tetragonal Al1 H5 Na2 in P4/mmm, No. 123 by PET-OMAD-S (machine-learned potential) -> bulk elastic modulus 23 GPa
Ta3AgAu2Zn6 in Cmmm by DFT-HSE06 -> bulk elastic modulus 136 GPa
Nb4PbGaC2 in P-6m2 by PET-MAD-S 1.6 (machine-learned potential) -> bulk elastic modulus 151 GPa
Sc4ZrHg in P4/mmm by PET-OMat-S (machine-learned potential) -> bulk elastic modulus 63 GPa